* CF3C(O)CC(CF3)O adsorbed on Al/Cu-terminated θ-CuAl2(101): rev-vdW-DF2 d_min(O–Al), adsorbate O to surface Al 1.79 Å, d_min(C–Al), adsorbate C to surface Al 1.98 Å, d_min(C–Cu), adsorbate C to surface Cu 2.18 Å, maximum O-C bond length within the adsorbate 1.51 Å, d_max(C-C) within the adsorbate 1.52 Å, maximum C-F bond length within the adsorbate 1.36 Å